Ba2Zn3CdO6 (space group C2) by HSE (remark: doubtful: it includes the strain energy of another functional's geometry) -> mixing energy relative to BaZn2O3 and BaCd2O3 in the Immm structure 17.10 meV/atom
intermetallic CrFe4Pt (space group F-43m, cubic) by HSEsol -> calculated band gap 0.00 eV